Simulation summary

- BiSbTe3, 2D slab: HSEsol CBM depth below vacuum 4.3 eV
- orthorhombic manganese selenite (space group Pnma, orthorhombic), (100) slab, 9.0 Å film: DFT (PBEsol) (remark: not the ground state) VBM depth below vacuum 5.2 eV
- monoclinic ordered Sn0.25Ge0.75Te (space group Cm, monoclinic), neutral Vac_Te (site 2 of 3), 24-atom cell, from the pure elements: DFT (PBE) E_f 1.8 eV
- theta-Al2O3 (space group C2/m), (110) surface, 8.6 Å film: DFT (PBE) VBM depth below vacuum 6.4 eV
- trigonal TlIn3N4 (space group P3m1, trigonal), Si_N (site 2 of 4), 6.25% Si: DFT (PBEsol) theoretical energy gap between occupied and unoccupied states 0.000 eV
- tetragonal lanthanum aluminum germanide (space group I41md, tetragonal): DFT (PBE) D(E) averaged from about 0.4 eV below to about 0.4 eV above E_F 0.327 states/eV per atom
- α-lead(II) oxide (space group P4/nmm, tetragonal), 2D slab, 4 layers: HSE06@PBE CBM depth below vacuum 2.5 eV
- Ge2SiC3 (space group Cm), neutral C vacancy (site 1 of 3), 36-atom cell, from the pure elements: PET-OMat-S (machine-learned potential) E_f 1.9 eV